cubic diamond (carbon), defect pair of Mg at a substitutional site and Si at a substitutional site, charge -1, spin 1/2, about Cs symmetry, nucleus: C with 4 C at 1.49 to 1.58 Å, 2.2 Å from the atom with the most spin, mean of 2 alike by HSE06 -> principal ¹³C hyperfine value (smallest in size) 36.4 MHz, principal ¹³C hyperfine value (middle in size) 36.6 MHz, principal ¹³C hyperfine value (largest in size) 41.3 MHz, core-polarization part of the isotropic ¹³C hyperfine coupling -0.11 MHz
4H-silicon carbide, defect pair of substitutional Mg on the Si site and substitutional vanadium on the Si site, 4H polytype, charge 0, spin 1/2, on the hexagonal site of Si and the quasi-cubic site of Si, about C1 symmetry, nucleus: C with 4 Si at 1.88 to 1.90 Å, 2.89 Å from the atom with the most spin by HSE06 -> principal ¹³C hyperfine value (smallest in size) 3.15 MHz, principal ¹³C hyperfine value (middle in size) 3.23 MHz, principal ¹³C hyperfine value (largest in size) 31.4 MHz, core-polarization part of the isotropic ¹³C hyperfine coupling -10.5 MHz